Task: estimate the rev-vdW-DF2 result for the step SiH4* + Cl* → SiH3* + HCl* on Ru(0001) with a preadsorbed Cl coverage of 5.9 nm⁻² (1.02 nm² cell) (remark: this method missed its lab check on clean surfaces' barriers).
Answer: reverse barrier height, Eb,rev, from products at infinite separation on the surface 1.00 eV